First-principles data

Q: What does r2SCAN, for one domain at 0 K give for Cu2MnS4Si [I-4, #82]?
A: The magnitude of the longitudinal piezoelectric coefficient d33 along c is 0.0 pC/N.

Task: estimate the Boltzmann equation in r2SCAN+rVV10 result for Al4MnSe8Zn [P-4, #81] (remark: without scattering by spins).
Answer: max/min LTC anisotropy at 300 K (DFT-r2SCAN + BTE) 1.15, lowest directional κL at 300 K (r2SCAN, phonon BTE) 6.48 W/(m K) and mean phonon thermal conductivity κph at 300 K calculated using r2SCAN with van der Waals corrections 6.8 W/(m K)

Q: What does r2SCAN+rVV10 give for tetradymite-type Bi2Se2Te?
A: The a-axis lattice thermal conductivity at 300 K (r2SCAN, phonon BTE) is 2.17 W/(m K), the κph(300 K) parallel to b from the Peierls–Boltzmann equation at the r²SCAN level is 2.17 W/(m K), the lattice thermal conductivity κL in the c direction at 300 K from the phonon BTE with the r2SCAN functional is 0.79 W/(m K), the phonon mean free path at 50% cumulative lattice thermal conductivity at 300 K (BTE, r2SCAN) is 23.2 nm, the mean κ_lat at 300 K with no phonon–isotope scattering (r2SCAN phonon BTE) is 1.72 W/(m K) and the proportion of heat-carrying phonon scattering due to four-phonon interactions in an r2SCAN BTE calculation at 300 K is 7.4 %.
As measured, it has a thermal conductivity of 1.45 W/(m K) (n-type, conductivity 8.3e4 S/m).

Task: estimate the r²SCAN result for diamond cubic Si(100) surface.
Answer: surface energy per unit area 1.49 J m-2
Experiment gives it a surface energy of 1.36 J/m² (diamond, single crystal, (100) face).

Task: estimate the r2SCAN+rVV10 result for the (11-20) surface of ZnInAsTe [R3m].
Answer: ionization potential (IP) 5.26 eV

Task: estimate the r²SCAN result for MgPdSr [P2_1/c, #14].
Answer: ρ_calc 4.73 g/cm^3, formation energy ΔEcp relative to the most competing phases 36 meV atom⁻¹, cohesive energy 3.04 eV per atom and total DOS at the Fermi energy 0.46 per eV per atom

Q: What does PBEsol, with HSE06's band energies give for Bi2OS2 [P4/nmm]?
A: The weighted electron mobility μ(m*_DOS/me)^(3/2) is 350 cm²/(V s) and the electron mobility along the c axis of a tetragonal, trigonal or hexagonal crystal is 3 cm²/(V s).

Task: estimate the optB86b-vdW result for MgSb2Zn2 [P-3m1, #164].
Answer: V/N 23.6 A^3/atom

Task: estimate the r²SCAN result for PuRh2Si2 [I4/mmm, #139].
Answer: average interband ε2 from 800 to 2500 nm 40.4, average 700–1350 nm optical absorption per particle volume for a small spherical nanoparticle in water 4.0 μm² per μm³ and average 400–700 nm optical absorption per particle volume for a small spherical nanoparticle in water 17.0 μm² per μm³

Task: estimate the r2SCAN+U result for CrO4Ta [C2/m, #12] (remark: without scattering by spins).
Answer: r2SCAN+U phonon thermal conductivity in the a direction at 300 K from Boltzmann transport theory 19.37 W/(m K), κ_lat,b (300 K, BTE, r²SCAN+U) 33.02 W/(m K), r²SCAN+U Boltzmann transport lattice thermal conductivity κ_lat along [001] at 300 K 19.78 W/(m K), lattice thermal conductivity along the most conductive direction at 300 K (BTE, r2SCAN+U) 33.02 W/(m K) and average lattice thermal conductivity of the isotopically pure crystal at 300 K (BTE, r2SCAN+U) 23.91 W/(m K)

Task: estimate the r2SCAN+rVV10 result for Pt7Si2Y(116) surface [I4/mmm, #139].
Answer: workfunction 5.01 eV

Task: estimate the r²SCAN result for Al2Ir2La(113) surface [P4/nmm, #129].
Answer: surface energy per unit area 1.62 J m-2

Q: What does r²SCAN give for Pr2Zn7Al [P-4m2]?
A: The V/N is 18.9 A^3/atom.

Task: estimate the r²SCAN result for AsBiGa2 [I-42d, #122].
Answer: net magnetization 0.00 μB per atom

Q: What does HSE give for GaInO6Te [P321, #150]?
A: The calculated energy gap is 3.55 eV.

Q: What does r²SCAN give for O6SbTiTl [P312, #149]?
A: The a-axis lattice thermal conductivity at 300 K (r2SCAN, phonon BTE) is 6.72 W/(m K), the κph(300 K) parallel to b from the Peierls–Boltzmann equation at the r²SCAN level is 6.72 W/(m K), the lattice thermal conductivity κL in the c direction at 300 K from the phonon BTE with the r2SCAN functional is 6.10 W/(m K), the phonon mean free path at 50% cumulative lattice thermal conductivity at 300 K (BTE, r2SCAN) is 35.8 nm, the mean κ_lat at 300 K with no phonon–isotope scattering (r2SCAN phonon BTE) is 6.53 W/(m K) and the proportion of heat-carrying phonon scattering due to four-phonon interactions in an r2SCAN BTE calculation at 300 K is 4.9 %.

Task: estimate the r²SCAN result for CrGe3Ti4 [P-31m, #162].
Answer: B0 130 GPa

Task: estimate the r2SCAN, of the electrons alone, at long wavelengths result for GaMg2N4Sb [Pmn2_1, #31].
Answer: birefringence Δn 0.136 and refraction index 2.268

Q: What does the bands' velocities (r2SCAN, with PBEsol's spin-orbit correction) give for CuSb3Zr2 [P-4m2, #115]?
A: The bare plasma frequency from the r2SCAN functional, after any correction for spin-orbit effects is 3.51 eV.

Task: estimate the r2SCAN+U result for Cr4K2O13 [Pc, #7].
Answer: net magnetization 0.00 μB per atom

Q: What does HSE give for Be2MgN2 [P-3m1, #164]?
A: The calculated energy gap is 5.41 eV.

Task: estimate the r2SCAN+U result for CrCsO7V2 [P2/c, #13].
Answer: B0 69 GPa

Q: What does HSE give for C2La2N4O [C2/c, #15]?
A: The calculated energy gap is 4.56 eV.

Task: estimate the r2SCAN+U result for BaO8V3 [P2_1/m, #11].
Answer: maximum atomic magnetic moment μ_max 0.68 μ_B, magnetization 0.00 T and lowest energy among non-FM spin configurations, referenced to FM -2 meV per magnetic atom